DFT results

An O atom (bonded to 4 In at 2.13 to 2.35 Å) in amorphous InGaZnO4 generated with a cooling rate of 270 K/ps (quenched sample no. 6, free of defects) was studied in r²SCAN with semicore states (remark: such values missed their lab check; a learned potential made the glass), where its ¹⁷O quadrupole coupling constant (C_Q) equals -2.19 MHz.